compound, space group, system, method, DOS within ~0.4 eV of E_F [states/eV per atom]
Ta7VC8, P-1, -, PBEsol, 0.350
tetragonal Ti-Ga compound Ti2Ga5, "P4/mbm, tetragonal", -, PBEsol, 0.554
monoclinic Ga4N3As, "Cm, monoclinic", "Pb-on-Ga substitution (Pb_{Ga}) (next to 3 N), substituted fraction x = 1/16", r2SCAN, 0.085
SiSn, Fmmm, "neutral H interstitial, 32-atom cell", HSE06, 0.156
monoclinic ordered Sn0.4Ge0.6, "C2, monoclinic", "Bi-on-Sn substitution (Bi_{Sn}) (next to 2 Ge and 2 Sn), substituted fraction x = 1/12", HSE06, 0.132
tetragonal Zr-Au compound Zr3Au, "P4/mmm, tetragonal", "Li-on-Au substitution (Li_{Au}), substituted fraction x = 1/8", BEEF-vdW, 0.889
tetragonal Ta2Se (tantalum selenide), "P4/nmm, tetragonal", "Ge-on-Ta substitution (Ge_{Ta}) (13-fold site), 12.5% Ge doping", SCAN+rVV10, 0.498
MgRuCoGe, F-43m, -, r2SCAN+rVV10, 0.536